Calculated properties

[r2SCAN meta-GGA] Ti8MoBi2 in C2/m, #12: total magnetic moment per atom = 0.00 μB/atom
[r2SCAN meta-GGA] La4Ge2C in Cmce: per-atom electron population of the occupied La(5d) states = 1.9, per-atom electron population of the occupied La(4f) states = 0.2, La 4f-band center vs. EF (occupied states) = -1.14 eV, per-atom electron population of the occupied Ge(4s) states = 1.4, Ge 4s-band center vs. EF (occupied states) = -7.47 eV, per-atom electron population of the occupied Ge(4p) states = 3.1
[r2SCAN meta-GGA] ScAg7 in Fm-3m, #225: density of states at the Fermi level = 0.29 per eV per atom
[r2SCAN meta-GGA] SrRhIr2Ga4 in R-3m: imaginary part of the interband dielectric function at 0.5 eV = 50, imaginary part of the interband dielectric function at 0.75 eV = 36, imaginary part of the interband dielectric function at 1 eV = 23, imaginary part of the interband dielectric function at 1.25 eV = 17, imaginary part of the interband dielectric function at 1.5 eV = 19, imaginary part of the interband dielectric function at 2 eV = 21